bare monoclinic HfO2(001), surface Hf atom (bonded to 7 O; 1.2 Å below the adsorbate-free surface's top heavy atom) beside reacted F2 (split into 2 × F (on Hf)), coverage 0.95 per nm²
functional: HSE06 ΔSCF on r²SCAN+rVV10 geometries
remark: its lab check passed, but had no case like this; the surface is metastable, as it has a lower form; its calibration, in a metal, may not carry over; other products may be lower; less sure for a transition metal in a compound
EB(Hf 4f7/2) (adsorbate-free surface E_vac = 0, calibrated to one experimental line): 21.98 eV